Calculated properties

We ran PBEsol ΔSCF on r2SCAN+rVV10 geometries on a surface Co atom (bonded to H and 9 Co, and to O of the adsorbate; 0.1 Å above the adsorbate-free surface's top heavy atom) beside the adsorbed product of the step OH* → O* + H* (earlier: OH is adsorbed alone) on clean Co(0001) surface (at a coverage of 1.19/nm²) (remark: the product may have lower forms; about the mean of a spin-split line) and found that its core-level Co 2p3/2 binding-energy shift (relative to the substrate's own line) is -0.05 eV.